Calculated properties

zirconium nickel stannide half-Heusler(111) surface, no spin by r2SCAN meta-GGA → surface energy σ 1.9 J/m2
NdRhIn2(170) surface (Cmcm) by r2SCAN meta-GGA → surface energy σ 1.0 J/m2
Ag2Ga2TeS3(11-1) surface (C2) by r2SCAN+rVV10 → surface energy σ 0.5 J/m2
SrY2F8(201) surface (C2/m) by r2SCAN meta-GGA → surface energy σ 0.5 J/m2
Ti3AlN(100) surface (Pm-3m) by r2SCAN meta-GGA → surface energy σ 1.8 J/m2
Sr3Ga2O6 (R-3), (01-12) surface by r2SCAN meta-GGA → surface energy σ 1.1 J/m2
vanadium(II) oxide (VO) (Pmmn), (010) surface by r2SCAN meta-GGA → surface energy σ 1.4 J/m2
AgCd2InSe4(001) surface (I-42m) by r2SCAN+rVV10 → surface energy σ 0.5 J/m2